Crystal	Symmetry	Case	Functional	Remark	Result
isolated slab of 8 cation layers cleaved from bulk Fm-3m fluorite CeO2 parallel to (110)	-	with 2 NH3 taken up on each face per 42 Å² cell	one-shot HSE06 on r²SCAN+rVV10 orbitals and geometries	not checked against measurements; sensitive to the arrangement of H; one-shot gaps come out too wide in this compound; the k-mesh can miss a band edge	average electron affinity (EA) of the top and bottom surfaces 0.54 eV; computed bandgap (counting any surface states) 4.24 eV
amorphous Ga-Zn oxide (Ga:Zn = 2:1)	-	O atom (bonded to 2 Ga and 1 Zn at 1.81 to 1.88 Å), defect-free, quenched sample 5	HSE06 on r²SCAN geometries	such values missed their lab check; a learned potential made the glass	¹⁷O quadrupole coupling constant (C_Q) 4.23 MHz
atomic H adsorbed on Mo(321) precovered with 6.3 I per nm²	-	1.11 nm² cell	RPBE//rev-vdW-DF2	the same calculation in rev-vdW-DF2 missed its lab check on clean surfaces	H2(g)-referenced formation energy -0.46 eV; change in adsorbate binding energy from the clean surface (positive = weakened, negative = strengthened) 0.23 eV
Ge(100)-(2×1), with one H on each dimer atom, after replacing 0.8 H per nm² by Cl	-	reaction H(surface) + 1/2 Cl2(g) → Cl(surface) + 1/2 H2(g), 1.28 nm² cell	r²SCAN+rVV10	this method missed its lab check on metals	mean reaction energy between zero coverage and this coverage -1.67 eV
wurtzite GaN	-	indium substitutional on gallium complexed with a hydrogen interstitial, net spin 1 μB at charge 0 and 0 μB at charge -1, in a metastable form at charge 0	HISS	one charge is never the lowest (negative U); the pair isn't bound at some charges; such barriers missed their lab check, and real ones can be far lower	classical activation energy for electron capture at charge 0, from the CC diagram 0.08 eV; Marcus barrier for conduction-band electron capture by the 0 charge state 0.14 eV; classical activation energy for hole capture at charge -1, from the CC diagram 1.07 eV; Marcus-theory energy barrier to hole capture, initial charge -1 0.39 eV
Ta2N	P-3m1, #164	random substitution of nitrogen by fluorine, 12.1 per 100 lattice sites, or 36% of the N sites	PBEsol	the lattice partly rebuilt itself on relaxing; a cell changed shape, which a film might not allow	minimum F–F nearest-neighbor distance 2.15 Å; smallest separation between any fluorine atom and its nearest nitrogen neighbour 2.33 Å; smallest separation between any fluorine atom and its nearest tantalum neighbour 2.03 Å; minimum N–N nearest-neighbor distance 2.83 Å; smallest separation between any nitrogen atom and its nearest tantalum neighbour 1.99 Å; minimum Ta–Ta nearest-neighbor distance 2.56 Å
rhombohedral Sb2Te3	-	lead substitutional on antimony, with the pure elements as reservoirs	rev-vdW-DF2 with HSE06 band edges	an unsure finite-size correction; not checked against measurements	formation energy (E_F = E_g/2) -0.55 eV; stable charge state q at midgap E_F -1 e
CHOH* → HCO* + H* on the Al-terminated D0₂₃ ZrAl3(110) surface	-	-	RPBE//rev-vdW-DF2	-	activation energy from the adsorbed reactant 0.96 eV
hydroxylated hexagonal La2O3(0001), with 10.0 OH per nm²	-	O atom (bonded to C; accepting 3 H bonds from O) of intact adsorbed hexafluoroacetylacetone (enol), coverage 0.83 per nm²	r²SCAN+rVV10	one of several forms of this termination; the surface is metastable, as it has a lower form; a bond of the surface opens	d_O-C 1.30 Å; shortest d(H···A) of the accepted O–H···A hydrogen bonds 1.66 Å; height relative to the topmost heavy atom of the surface before adsorption 1.6 Å
non-crystalline In-Ga oxide of metal composition In:Ga = 1:1	-	O atom (bonded to 3 Ga; 3.17 Å from the defect) at an O vacancy (charge 0; the missing O was bonded to 3 In and 1 Ga; nearest metals Ga at 1.5 Å, In at 2.0 Å, In at 2.4 Å, In at 2.5 Å and Ga at 3.5 Å)	HSE06 on r²SCAN geometries	such values missed their lab check; a learned potential made the glass	¹⁷O quadrupole coupling constant (C_Q) 4.20 MHz
amorphous Al2O3/monolayer MoS2 stack	-	S atom (bonded to 1 O at 1.51 Å and 3 Mo at 2.36 to 2.40 Å; 1.5 Å from the defect's centre; 1.4 Å into the monolayer MoS2 from the interface) at an O dangling bond (backed by two Al) (charge +1; 0.1 Å into the amorphous Al2O3 from the interface) in a stack	r²SCAN ΔSCF on HSE06+D3(BJ) geometries	atoms' shifts narrowly missed their lab check; one small model of the interface; includes a wider rearrangement of the stack; atoms move off their sites; the defect has rebonded away from its first site	S 2p core-level shift relative to the same atom in the defect-free structure 2.79 eV
gas-phase oxidative addition TaHCp2 + PH3 → TaH2(PH2)Cp2	-	-	r²SCAN-D4//ωB97X-D3(BJ)	the same calculation in ωB97M-V missed its lab check on transition metals' reaction enthalpies; strong spin-orbit coupling is left out	heat of reaction ΔH at 298 K -135.3 kJ mol⁻¹
CH3 adsorbed on Si-terminated NbSi2(10-12) precovered with 16.3 F per nm²	-	1.53 nm² cell	RPBE//rev-vdW-DF2	the same calculation in rev-vdW-DF2 missed its lab check on clean surfaces; the surface itself rearranges; the layer rearranges into a higher form than its reference, and a lower one may exist; the layer has a lower arrangement that the search missed; may include a further rebuilding of the surface	adsorption energy (negative values indicate binding) -1.49 eV; change in adsorbate binding energy from the clean surface (positive = weakened, negative = strengthened) 0.54 eV
diamond cubic Si	Fd-3m	Au on Si's site next to interstitial vanadium (V, which isn't a vacancy), charge -1, spin 3/2, about C3v symmetry, nucleus: Au with 4 Si at 2.31 to 2.46 Å and 1 V at 2.61 Å, part of the defect, 2.61 Å from the atom with the most spin	PBEsol on HSE06 geometries	sensitive to the k-mesh	Voronoi atomic spin population ρ -0.002 electrons
CoCl2 (10-14) surface	-	reaction Co* + N2H4(g) → Co(N2H4)* at a top Co atom (originally bonded to 5 Cl), 1.49 nm² cell	r²SCAN+rVV10	not checked against measurements	reaction energy of the ligand's uptake -1.26 eV
Hf0.5Zr0.5O2 in the tetragonal P42/nmc structure with Ca replacing 6.25% of the cations, charge-balanced by vacancies on 3.12% of the O sites	-	clamped to the polar phase's (111) plane at +2% biaxial strain, in its own lowest orientation, one quasi-random Hf15Zr15Ca2O62 cell	LDA	the same calculation in r2SCAN+rVV10 missed its lab check; the tetragonal cell is distorted, and is tetragonal only on average	energy relative to the polar orthorhombic Pca2_1 film -32.0 meV per formula unit
SiH_ads → H_ads + Si_ads on the (111) surface of platinum	-	-	r²SCAN+rVV10//rev-vdW-DF2	the same calculation in rev-vdW-DF2 missed its lab check	activation energy from the adsorbed reactant 0.86 eV
OH-terminated α-cristobalite SiO2(101) with 4.9 single Si-OH groups per nm²	-	band of the bend of CH bonded to two C and Ir (mixed with the Si-O stretch of OH bonded to Si; the 3rd highest in wavenumber of 5 such; one mode per cell) at the reacting site after the step O-H* + Ir(MeCp)(chd) → O-Ir(chd)* + MeCpH (chd = 1,3-cyclohexadiene), 1.6 nm² cell	r²SCAN+rVV10	the product may have lower forms	weight of the assigned motion in the band 37 %
Ru2Al3	I4/mmm, #139	germanium substitutional on aluminum, the lowest of the inequivalent sites, rich limits set by the pure elements or spontaneous vacancies, ignoring other compounds	r2SCAN	not checked against measurements	solution energy of Ge under Ru-rich conditions, relative to bulk Ge -0.64 eV; solution energy of Ge under Al-rich conditions, relative to bulk Ge 0.63 eV
o-HfO2	Pca21, #29	titanium substitutional on hafnium complexed with a zirconium substitutional on hafnium, charge -2, spin 1, about C1 symmetry, nucleus: Hf with 7 O at 2.06 to 2.22 Å, 3.45 Å from the atom with the most spin	r²SCAN on HSE06 geometries	the electron may be partly the host's own	Voronoi atomic spin population ρ 0.012 electrons
octafluorocyclobutane adsorbed on θ-TaN(0001), with a full layer of NH in the places of the next N	-	coverage 1.12 per nm², intact	vdW-DF2	not checked against measurements; an idealized termination	E_ads (negative for stable adsorption) -0.34 eV
SiH(CH2)(CH3)2 + NH3 abstraction channel of the gas-phase SiH(CH3)3 + NH2 reaction	-	-	CCSD(T)//ωB97X-D3(BJ)	-	heat of reaction ΔH at 298 K -24.3 kJ mol⁻¹
SiHI2 adsorbed on Si-terminated TaSi2(10-12) precovered with 11.8 Si per nm²	-	1.53 nm² cell	rev-vdW-DF2	this method missed its lab check on clean surfaces; an adsorbed state may be short-lived	change in adsorbate binding energy from the clean surface (positive = weakened, negative = strengthened) 0.01 eV
TiC	Fm-3m, #225	vacancy-mediated migration of beryllium, on C's site, paired with a vacancy of C	r2SCAN	not checked against measurements	binding energy of the solute–vacancy pair (positive values mean binding) 0.35 eV